Computed values

1. alpha-arsenic telluride, point defect P_Te, on the 4i site with 3 As neighbours at a mean 2.80 Å: r2SCAN+rVV10 distance from the P atom to its nearest neighbour, As (charge -1) 2.37 Å, displacement of the P atom from the lattice site (charge -1) 0.29 Å
2. CuAu-ordered Ga0.5Al0.5As (P-4m2, tetragonal), point defect P_Ga, an ordered alloy: r2SCAN distance from the P atom to its nearest neighbour, As (charge 0) 2.35 Å, displacement of the P atom from the lattice site (charge 0) 1.36 Å, distance from the P atom to its nearest neighbour, As (charge -1) 2.38 Å, displacement of the P atom from the lattice site (charge -1) 1.16 Å
3. cubic BAs (F-43m), P on B's site: HSE06 distance from the P atom to its nearest neighbour, As (charge +2) 2.28 Å, displacement of the P atom from the lattice site (charge +2) 0.04 Å, distance from the P atom to its nearest neighbour, As (charge +1) 2.28 Å, displacement of the P atom from the lattice site (charge +1) 0.07 Å, distance from the P atom to its nearest neighbour, As (charge 0) 2.29 Å, displacement of the P atom from the lattice site (charge 0) 0.16 Å
4. aluminum arsenide, point defect P_Al: HSE06 distance from the P atom to its nearest neighbour, As (charge -1) 2.40 Å, displacement of the P atom from the lattice site (charge -1) 1.15 Å
5. cubic ordered In0.75Al0.25As (P-43m, cubic), point defect P_Al, an ordered alloy: HSE06 distance from the P atom to its nearest neighbour, As (charge +2) 2.37 Å, displacement of the P atom from the lattice site (charge +2) 0.01 Å, distance from the P atom to its nearest neighbour, As (charge 0) 2.36 Å, displacement of the P atom from the lattice site (charge 0) 1.38 Å
6. orthorhombic GeAsSe (Pnna, orthorhombic), point defect P_i: r2SCAN+rVV10 distance from the P atom to its nearest neighbour, As (charge +1) 2.35 Å, distance from the P atom to its nearest neighbour, Se (charge 0) 2.25 Å, distance from the P atom to its nearest neighbour, Se (charge -1) 2.23 Å